crystal	case	method	remark	result
Si dangling bond (backed by two Si and one O) with added NH2 near the interface of HfO2/SiO2 on Si(001)	bottom interface Si(001)/SiO2, no. 4, 0.5 Å on the Si side	HISS	one site in one model; the site was built around H, so may be tight; a lower structure may be missing; its depth differs with its charge; not checked against measurements	passivation energy with atoms taken from or released to N2 and H2 molecules, E_F at mid-gap of Si (negative exothermic) -3.02 eV; energy change on passivation by NH3, giving off 1/2 H2, with the Fermi level at the centre of the silicon band gap (negative if energy is released) -1.79 eV
V_O with NH added, near the amorphous HfO2/amorphous SiO2 interface	at a depth of 1.2 Å in amorphous HfO2 from interface 1	HSE06 hybrid DFT	one site in one model; a nearby site is lower; a lower state of another sort isn't counted; a lower structure may be missing; not checked against measurements	reaction energy of passivation referenced to N2 and H2 molecules (exothermic < 0), Fermi level at amorphous HfO2 mid-gap -1.30 eV; energy of the passivation reaction with NH3 that releases H2 (negative = exothermic), E_F at midgap of amorphous HfO2 -0.19 eV